Li4Sr3CaGa2Al2N8 [No. 2] / DFT-r2SCAN / density: 4.21 g/cm³ / cohesive energy: 4.18 eV/atom
Cs2Sc4O7 [No. 12] / r2SCAN+rVV10 / density: 4.72 g/cm³ / energy above competing phases: 4 meV/atom / cohesive energy: 6.29 eV/atom
orthorhombic NaTaO3 [Pnma] / DFT-r2SCAN / density: 7.16 g/cm³ / energy above competing phases: -56 meV/atom / cohesive energy: 6.39 eV/atom; vs experimental value: density 7.127 g/cm³ (single crystal)
In4SnSe2S6 [No. 8] / DFT-r2SCAN / density: 4.89 g/cm³ / energy above competing phases: 24 meV/atom / cohesive energy: 3.41 eV/atom
SiC [No. 173] / DFT-r2SCAN / density: 3.18 g/cm³ / energy above competing phases: 38 meV/atom / cohesive energy: 6.40 eV/atom; vs experimental value: SiC (hexagonal, P63mc): density 3.2 g/cm³ (300 K); SiC (phase not stated): cohesive energy 295 kcal/mol, or 6.4 eV per atom
Ba3Zr2S7 [No. 11] / r2SCAN+rVV10 / density: 4.30 g/cm³ / energy above competing phases: 11 meV/atom / cohesive energy: 5.55 eV/atom
CaMgO2 [No. 62] / DFT-r2SCAN / density: 3.40 g/cm³ / energy above competing phases: 102 meV/atom / cohesive energy: 5.36 eV/atom
TlInP2 [No. 122] / r2SCAN+rVV10 / density: 6.01 g/cm³ / energy above competing phases: 107 meV/atom / cohesive energy: 3.11 eV/atom
Mg8Ag21Be3 [No. 160] / DFT-r2SCAN / density: 7.66 g/cm³ / energy above competing phases: 91 meV/atom / cohesive energy: 2.70 eV/atom / states at Fermi level: 0.26 per eV per atom
Ga2Te3 [No. 20] / r2SCAN+rVV10 / density: 5.61 g/cm³ / energy above competing phases: 13 meV/atom / cohesive energy: 3.08 eV/atom; vs experimental value: Ga2Te3 (F-43m): cohesive energy 3.04 eV per atom (heats of formation); Ga2Te3 (cubic, F-43m): density 5.57 g/cm³ (298 K)
CaSnF6 [No. 132] / r2SCAN+rVV10 / density: 4.32 g/cm³ / energy above competing phases: -78 meV/atom / cohesive energy: 4.70 eV/atom
MgZrN2 [No. 227] / DFT-r2SCAN / density: 5.18 g/cm³ / energy above competing phases: 16 meV/atom / cohesive energy: 5.84 eV/atom
K2LaSb3O10 [No. 195] / DFT-r2SCAN / density: 5.49 g/cm³ / energy above competing phases: 33 meV/atom / cohesive energy: 4.66 eV/atom
BaSr2AlO4F [I4/mcm] / DFT-r2SCAN / density: 5.26 g/cm³ / energy above competing phases: -11 meV/atom / cohesive energy: 5.75 eV/atom
MgCoAlO4 [No. 91] / DFT-r2SCAN / density: 4.39 g/cm³ / energy above competing phases: -2 meV/atom / cohesive energy: 5.60 eV/atom
Ba5Ta4O15 [No. 164] / DFT-r2SCAN / density: 7.94 g/cm³ / energy above competing phases: -41 meV/atom / cohesive energy: 6.84 eV/atom
LaNiIr [No. 74] / DFT-r2SCAN / density: 12.26 g/cm³ / energy above competing phases: 5 meV/atom / cohesive energy: 5.80 eV/atom / states at Fermi level: 0.67 per eV per atom
Na5B6C2N4 [No. 147] / r2SCAN+rVV10 / density: 1.42 g/cm³ / energy above competing phases: 51 meV/atom / cohesive energy: 5.27 eV/atom / states at Fermi level: 0.09 per eV per atom
pyrochlore Cd2Sb2O7 / DFT-r2SCAN / density: 7.06 g/cm³ / energy above competing phases: -56 meV/atom / cohesive energy: 4.01 eV/atom
ThMnSi [No. 62] / DFT-r2SCAN / density: 8.48 g/cm³ / energy above competing phases: -6 meV/atom / cohesive energy: 5.17 eV/atom / states at Fermi level: 0.46 per eV per atom
MnNb3O4 [No. 223] / DFT-r2SCAN / density: 6.75 g/cm³ / energy above competing phases: 98 meV/atom / cohesive energy: 6.32 eV/atom / states at Fermi level: 0.22 per eV per atom
Pt10Au5B2 [No. 157] / DFT-r2SCAN / density: 19.13 g/cm³ / energy above competing phases: 31 meV/atom / cohesive energy: 5.17 eV/atom / states at Fermi level: 0.39 per eV per atom
MoP2 [No. 36] / DFT-r2SCAN / density: 5.92 g/cm³ / energy above competing phases: -21 meV/atom / cohesive energy: 4.69 eV/atom / states at Fermi level: 0.17 per eV per atom
NaLi2Sc5Co4 [No. 123] / DFT-r2SCAN / density: 3.65 g/cm³ / energy above competing phases: 14 meV/atom / cohesive energy: 3.79 eV/atom / states at Fermi level: 0.41 per eV per atom
Sr2BeSi [No. 194] / r2SCAN+rVV10 / density: 2.98 g/cm³ / energy above competing phases: 95 meV/atom / cohesive energy: 3.42 eV/atom / states at Fermi level: 0.32 per eV per atom
BiAsTe3 [P21/m] / r2SCAN+rVV10 / density: 6.74 g/cm³ / energy above competing phases: 56 meV/atom / cohesive energy: 2.70 eV/atom
SrMg9Pd3 [C2/m] / DFT-r2SCAN / density: 3.86 g/cm³ / energy above competing phases: 42 meV/atom / cohesive energy: 2.63 eV/atom / states at Fermi level: 0.43 per eV per atom
Li2Te2O5 [No. 14] / DFT-r2SCAN / density: 4.54 g/cm³ / energy above competing phases: -4 meV/atom / cohesive energy: 3.97 eV/atom
Ni3Ga2Si4 [No. 71] / DFT-r2SCAN / density: 5.86 g/cm³ / energy above competing phases: 0 meV/atom / cohesive energy: 4.64 eV/atom / states at Fermi level: 0.20 per eV per atom
beta-PbF2 / r2SCAN+rVV10 / density: 7.96 g/cm³ / energy above competing phases: 13 meV/atom / cohesive energy: 4.20 eV/atom; vs experimental value: density 7.75 g/cm³ (cubic); PbF2 (phase not stated): cohesive energy 3.51 eV per atom (heats of formation)
AcCu7In6O14 [No. 148] / DFT-HSE06 / density: 6.50 g/cm³ / energy above competing phases: 37 meV/atom
Li6YSb3 [No. 166] / DFT-r2SCAN / density: 4.16 g/cm³ / energy above competing phases: 6 meV/atom / cohesive energy: 3.00 eV/atom